Computed values

| formula | space group | system | method | result |
|---|---|---|---|---|
| Mg3MnO4 | Cmmm | neutral manganese-site vacancy (V_Mn), 32-atom cell | rVV10+U | net spin magnetic moment per cell 5 μ_B; maximum atom-resolved spin moment 4.618 μ_B |
| Br4CdNa2 | Cmmm | neutral bromine-site vacancy (V_Br) (4-fold site), 28-atom cell | GGA-PBEsol | computed max. energy gap near EF 2.654 eV; computed highest occupied to lowest unoccupied eigenvalue gap 0.000 eV |